Computed values

* RuWTa4(001) (Cmmm): learned potential, on a structure that it relaxed and DFT didn't machine-learning force field (MLFF) adsorption energy ΔE_ads of H at a geometry relaxed only with the MLFF -0.93 eV, machine-learning force field (MLFF) adsorption energy ΔE_ads of O at a geometry relaxed only with the MLFF -2.22 eV, E_ads(H) − E_ads(O) from an MLIP (MLIP-relaxed structure, no DFT relaxation) 1.29 eV